Calculated properties

Formula	Case	Theory	Remark	Segregation energy E_seg relative to the centre of the film (negative if favourable) [eV per La]
a free-standing (-111) film of 6 cation layers cut from monoclinic (P21/c) Hf0.5Zr0.5O2	Hf and Zr in alternate planes, bare, doped with 1 La for Hf and 1 F for O per 44 Å² cell, dopants in the second cation layer	LDA on r2SCAN+rVV10 geometries	the same calculation in r2SCAN+rVV10 missed its lab check	-0.060